Simulation summary

## Zr2FeBiTe2 [P-4m2], -3% biaxial strain in the (001) plane
GGA-PBEsol results
strain normal to the (001) plane: 2.944 %

## YSc2InN4 [I-4m2], +1.5% biaxial strain in the (001) plane
r²SCAN results
strain normal to the (001) plane: -0.983 %

## TiNi [P4/nmm], +3% biaxial strain in the (001) plane
GGA-PBEsol results
strain normal to the (001) plane: -2.652 %

## Ti2MnFe [P4/mmm], +0.75% biaxial strain in the (001) plane
GGA-PBE results
strain normal to the (001) plane: -0.423 %

## ordered Mg0.8Zn0.2O [I4/m], +2% biaxial strain in the (001) plane
GGA-PBEsol results
strain normal to the (001) plane: -1.367 %

## SrNi2As2 [I4/mmm], -2.4% biaxial strain in the (001) plane
GGA-PBE results
strain normal to the (001) plane: 4.443 %

## La2RuAlO6 [I4/m], +0.75% biaxial strain in the (001) plane
GGA-PBEsol results
strain normal to the (001) plane: -0.581 %

## Sr3HfSnO7 [I4mm], +1.5% biaxial strain in the (001) plane
GGA-PBEsol results
strain normal to the (001) plane: -0.856 %

## FeCoO2 [P4/mmm], +0.75% biaxial strain in the (001) plane
GGA-PBEsol results
remark: not the ground state
strain normal to the (001) plane: -0.755 %

## NbP [I41md], +1% biaxial strain in the (001) plane
GGA-PBEsol results
strain normal to the (001) plane: -0.825 %

## CuSn3O4 [P4mm], +3% biaxial strain in the (001) plane
rev-vdW-DF2 results
strain normal to the (001) plane: -3.446 %

## SnPb3O4 [I4mm], +1.2% biaxial strain in the (001) plane
rev-vdW-DF2 results
strain normal to the (001) plane: -1.699 %